DFT results

Q: What does r²SCAN give for an O atom (bonded to 1 Ga and 2 Zn; 3.06 Å from the defect) at an O vacancy (charge +2; the missing O was bonded to 1 Ga and 3 Zn; nearest metals Zn at 1.8 Å, Ga at 2.0 Å, Zn at 2.8 Å, Zn at 2.8 Å and In at 3.5 Å) in low-density amorphous InGaZnO4 (5.24 g/cm³) (remark: not checked against measurements; a learned potential made the glass; includes a lasting rearrangement of the glass; without the cell's charged background, about 0.2 eV higher per unit of positive charge; with the core hole its sign may differ)?
A: The O 1s binding energy shift in the initial-state approximation, relative to the O mean in the pristine film is -0.02 eV and the O 1s binding energy shift in the initial-state approximation, relative to the same atom without the defect is 0.30 eV.